Simulation summary

Br$_{5}$Li$_{2}$Ni (Cm, no. 8) (+1.6% biaxial strain in the (010) plane, other dimensions held) was studied in HSE12 (remark: doubtful: the step to a band edge, which was taken from another method's bands, may not hold here), where its theoretical band gap equals 0.94 eV.

CoTaTi$_{2}$ (Ama2, no. 40) (on the lattice of Ti2TaIr) was studied in GGA-PBEsol, where its theoretical band gap equals 0.00 eV.

Within rSCAN, Bi$_{2}$O$_{6}$RuTi (R$\bar{3}$m, no. 166) (remark: doubtful: the gap is so narrow that the bands may be crossed or inverted) is found to have a theoretical band gap of 0.02 eV.

Within r²SCAN, Cl$_{6}$KNaSr$_{2}$ (R3, no. 146) (-1.6% biaxial strain in the (10-10) plane) is found to have a theoretical band gap of 6.01 eV.

Within GW (G0W0@r2SCAN), a sheet of WMo2S6 is found to have a theoretical band gap of 2.64 eV.

Within GGA-PBEsol, NTiY$_{3}$ (Pm$\bar{3}$m, no. 221) is found to have a theoretical band gap of 0.00 eV.

Within GGA-PBEsol, AlCo2Cu4 (P1) is found to have a theoretical band gap of 0.00 eV.

TiPd6Bi (P4/mmm) was studied in HSE, where its theoretical band gap equals 0.00 eV.